{"formula": "Rb2Pt4SeS5", "sg": "Cm", "xc": "GGA-PBEsol", "formation energy [eV/atom]": -0.70}
{"formula": "Co4Ag3", "sg": "I4/mmm", "xc": "GGA-PBEsol", "formation energy [eV/atom]": 0.25}
{"formula": "hexagonal Cu2Ge3", "sg": "P6_3/mmc", "xc": "PET-OMAD-S (machine-learned potential)", "formation energy [eV/atom]": 0.05}
{"formula": "monoclinic HfZrTaS6", "sg": "Cm", "xc": "r2SCAN+D3(BJ)", "formation energy [eV/atom]": -1.65}
{"formula": "BaLuTe2F", "sg": "P4/mmm", "xc": "WC", "formation energy [eV/atom]": -2.27}
{"formula": "GaBNP", "sg": "C2/m", "xc": "RPA@r2SCAN", "formation energy [eV/atom]": -0.33}
{"formula": "orthorhombic TaCo", "sg": "Immm", "xc": "vdW-DF-C09", "remark": "doubtful: it includes the strain energy of another functional's geometry", "formation energy [eV/atom]": -0.20}
{"formula": "tetragonal ZnIn2SnAs4", "sg": "I-42m", "xc": "r²SCAN", "formation energy [eV/atom]": -0.33}
{"formula": "orthorhombic V3NiGe2Si2", "sg": "Pmm2", "xc": "r²SCAN", "formation energy [eV/atom]": -0.20}
{"formula": "orthorhombic La2Ag2AlInGa4", "sg": "Pmm2", "xc": "r2SCAN+rVV10+SOC", "formation energy [eV/atom]": -0.53}
{"formula": "tetragonal Sc4Ti2N", "sg": "I4/mmm", "xc": "HSE", "remark": "doubtful: it includes the strain energy of another functional's geometry", "formation energy [eV/atom]": -0.31}
{"formula": "monoclinic FrK2AgAu2As2", "sg": "C2/m", "xc": "r²SCAN", "formation energy [eV/atom]": -0.56}